First-principles data

Nb2BeGe (space group P21/m); r2SCAN with the coupling to phonons; electronic specific heat coefficient γ calculated with r2SCAN 2.50 mJ/(mol K²)
LuAlCO (space group P63mc); DFT-HSE06; calculated smallest direct gap 3.36 eV
Hf4PtAg (space group P4/mmm); DFT-PBEsol; clean-limit coherence length 2139 nm; product λ⟨ω²⟩ of EPC constant and mean square phonon frequency 53 meV²; λ_L (clean limit) 61 nm; logarithmic average phonon frequency ω_log 9.3 meV
Cs3Sn2Br9 (space group P63mc); DFT-HSE06; calculated VBM–CBM gap 1.0 eV
EuHfZr2N4 (space group R3m); DFT-r2SCAN; shear modulus μ 146.3 GPa; Young's modulus 357 GPa
lanthanum oxytelluride (space group P-3m1); DFT-r2SCAN; net spin moment 0.0 μB/atom
spinel magnesium thioindate; r2SCAN+rVV10; total (electronic + ionic) dielectric constant 11
FeCu2Be3 (space group P4/mmm); DFT-r2SCAN; V/N 10 Å^3/atom
PtZnSn (space group R-3m); r2SCAN+rVV10; volumetric mass density 10.79 g/cc; decomposition energy ΔE_d (compound minus competing phases) 68 meV per atom; cohesive energy E_c 4.19 eV atom⁻¹; D(E_F) 0.33 per eV per atom
SnCl3 (space group R-3); DFT-r2SCAN; formation energy from the elements -1.1 eV atom⁻¹
Ti3FeBe3Si2 (space group P-62m), no spin; DFT-r2SCAN; V/N 12 Å^3/atom
VP3 (space group Pnma); DFT-r2SCAN; calculated VBM–CBM gap 0.0 eV
perovskite LaNiO3 (space group R-3c); r2SCAN+U; formation energy from the elements -2.5 eV atom⁻¹
BaAcSb (space group I4/mmm); r2SCAN+rVV10; decomposition energy ΔE_d (compound minus competing phases) 75 meV per atom; D(E_F) 0.82 per eV per atom
K2PdS2 (space group Immm); DFT-HSE06; V/N 24 Å^3/atom
barium diazenide (space group C2/c); r2SCAN+D3; net spin moment 0.0 μB/atom